crystal  space group  functional  shear modulus [GPa]  Young's modulus [GPa]
NaMgSbO4  Pbcn  DFT-r2SCAN  68  171